- ordered AgIn0.5Ga0.5Se2 in I-4, No. 82, (110) plane strained biaxially by +2.4%: DFT-PBEsol atomic volume 26.5 Å3/atom